First-principles data

| crystal | case | functional | share of the mode's kinetic energy (on an N 1.55 Å from the defect's B) | share of the mode's kinetic energy (on an N 1.56 Å from the defect's B) | share of the mode's kinetic energy (on the defect's Be) | share of the mode's kinetic energy (on an N 1.64 Å from the defect's Be) |
|---|---|---|---|---|---|---|
| α-GaN | beryllium–boron defect pair (Be_i–B_Ga), charge +2, Cs symmetry, local vibrational mode: the 8th highest of 13, mostly of atoms other than the defect's B and Be, in a phonon gap | r2SCAN | 0.41 | 0.36 | 0.08 | 0.04 |